Computed values

GaIn₄Te₄Se in Imm2 was studied in GGA-PBEsol, where its E_f equals -0.3 eV per atom.
Within r²SCAN, a Ni dopant on a Fe site (site 1 of 2) in Fe₂K₂Rb₄O₅ in Cm (1 in 4) is found to have a net spin magnetization integrated over the cell of 2 μ_B and a highest spin magnetic moment among all atomic sites of 3.249 μ_B.
Within MACE-MPA-0 (machine-learned potential), a Hf dopant on a Ti site (site 1 of 8) in TaTi₂ in P2₁/m (1 in 32) is found to have an energy of substitution of 0.2 eV.
Sn₂Au₃RuEr₂ in P4̄m2 was studied in PET-OMat-S (machine-learned potential), where its E_f equals -0.5 eV per atom.
Within EAM (force field), PtCo2Cu3 in Pm is found to have a V/N of 12 Å3/atom.
Within revTPSS, the (110) surface of TiSnS4 in Imma (7.5 Å film) is found to have a calculated band gap E_g of 0.7 eV.
Bi₃Ga in Pm3̄m was studied in HSE, where its calculated band gap E_g equals 0.0 eV.
Within HSE, the (112̄0) facet of AmRbO₂F₂ in R3̄m (8.5 Å film) (remark: doubtful) is found to have a conduction band minimum below the vacuum level of 2.7 eV.
Within r²SCAN, the (100) facet of AlPdBaSi₂ in I4̄m2 (8.6 Å film) is found to have a work function φ of 3.5 eV.
Within MS-B86bl, a neutral V vacancy (site 1 of 4) in V15Rh in Pm-3m (32-atom cell, Rh-rich) (remark: doubtful: it includes the strain energy of another functional's geometry) is found to have an E_form of 2.6 eV.
Within PET-OMAD-S (machine-learned potential), a neutral Bi vacancy in BiSrAs in Cmcm (30-atom cell, from the pure elements) is found to have an E_form of 0.7 eV.
Within mBJ, a neutral Si vacancy (site 4 of 6) in ordered Sn₀.₁Ge₀.₃Si₀.₆ in Cm (30-atom cell) (remark: doubtful: the moment doesn't fit the electron count, so bands are partly filled on this k-mesh) is found to have a net spin magnetization integrated over the cell of 0.606 μ_B and a highest spin magnetic moment among all atomic sites of 0.084 μ_B.
Co substituting for Ta in Ta2N in P-31m (1 in 18) was studied in r²SCAN+rVV10 (remark: doubtful: it includes the strain energy of another functional's geometry), where its energy of substitution equals 2.4 eV.
Within LDA, Cd₂OTe in I4̄2d is found to have a DOS within ~0.2 eV of E_F of 0.141 states/eV per atom.
Within GGA-PBEsol, Rh₄TiHf₃Si₄ in Pm is found to have an E_f of -1.1 eV per atom.
A sheet of Bi2S2Te in R-3m (3 layers) was studied in HSE06+D3, where its ionization potential (IP) equals 6.6 eV.